First-principles data

At the LDA (VWN) level, a Sb_{Te} center (site 3 of 3) in SnGe2Te3 (P3m1) (8.33% Sb substitution) shows a calculated gap between the highest occupied and lowest unoccupied levels of 0.000 eV.

At the HSE level, Hg substituting for In (site 4 of 7) in In7GaAs6Sb2 (Pm) (14.3% Hg) shows a calculated gap between the highest occupied and lowest unoccupied levels of 0.000 eV.

According to HSE06+D3(BJ), a Rh_{W} center in 2H-tungsten diselenide (1-in-8 replacement) has a calculated gap between the highest occupied and lowest unoccupied levels of 0.000 eV.

At the MS0 level, InGa5Sb6 (P-4m2) shows a calculated gap between the highest occupied and lowest unoccupied levels of 0.000 eV.

According to GGA-PBEsol, Ti substituting for Sc in a sheet of ScPS4 (1 in 6) has a calculated gap between the highest occupied and lowest unoccupied levels of 0.375 eV.

At the HSE level, an Er_{Sc} center in thortveitite (scandium disilicate) (C2/m) (1-in-8 replacement) shows a calculated gap between the highest occupied and lowest unoccupied levels of 6.509 eV, a M_tot per cell of 3 Bohr magnetons and a maximum site-projected spin moment of 2.962 Bohr magnetons.

According to GGA-PBEsol, a neutral N_{i} center in Ca3InN3 (Cmcm) (simulation box of 28 atoms) has a calculated gap between the highest occupied and lowest unoccupied levels of 0.101 eV.

At the GGA-PBEsol level, a neutral V_{N} center (next to 1 Al) in In3Al3N4P2 (P1) (simulation box of 24 atoms) shows a calculated gap between the highest occupied and lowest unoccupied levels of 0.000 eV.

At the AM05 level, a neutral Cd-on-Hg antisite (next to 3 S and 1 Te) in Cd2Hg2S3Te (Pm) (32-atom cell) (remark: doubtful: the k-points may have missed a band edge, or a crossing of bands) shows a calculated gap between the highest occupied and lowest unoccupied levels of 0.162 eV.

According to rVV10, a neutral V_{Ga} center (site 1 of 4) in ordered GaTe0.25S0.75 (P3m1) (simulation box of 32 atoms) has a calculated gap between the highest occupied and lowest unoccupied levels of 0.000 eV.

At the HSE level, an O_{F} center in cubic rubidium hexafluorotitanate (Fm-3m) (1-in-24 replacement) shows a calculated gap between the highest occupied and lowest unoccupied levels of 2.794 eV, a M_tot per cell of 1 Bohr magnetons and a maximum site-projected spin moment of 0.749 Bohr magnetons.

At the HSE level, a Sn_{Sb} center (site 2 of 5) in In4Ga4As3Sb5 (Pmm2) (1-in-10 replacement) shows a calculated gap between the highest occupied and lowest unoccupied levels of 0.000 eV.

According to HSE, an As_{Te} center (next to 4 Hg) in Hg4Zn2Se3Te3 (Pm) (1-in-6 replacement) has a calculated gap between the highest occupied and lowest unoccupied levels of 0.000 eV.

At the HSE level, a neutral Pt_{Ag} center in Pt2AgS3 (P-3m1) (simulation box of 36 atoms) shows a calculated gap between the highest occupied and lowest unoccupied levels of 0.000 eV, a M_tot per cell of 1 Bohr magnetons and a maximum site-projected spin moment of 0.523 Bohr magnetons.

According to PBE0, an O_{Cl} center in Cs2SeF4Cl2 (I4/m) (1-in-8 replacement) has a calculated gap between the highest occupied and lowest unoccupied levels of 2.481 eV, a M_tot per cell of 1 Bohr magnetons and a maximum site-projected spin moment of 0.312 Bohr magnetons.

According to LDA, a Fe_{Si} center in HP-clinoenstatite magnesium metasilicate (12.5% Fe substitution) has a calculated gap between the highest occupied and lowest unoccupied levels of 0.557 eV.